1. interstitial O near the a-Al2O3/a-InGaZn4O7 interface, 4.4 Å deep in the amorphous Al2O3 measured from interface #1, number of Al bonds 3 for charge +2 e and 4 for charge -2 e: HISS (remark: one site in one model; a metastable level in HSE06; the same calculation in HSE06 missed its lab check) (-1/-2) charge transition level above the VBM of amorphous InGaZn4O7 1.08 eV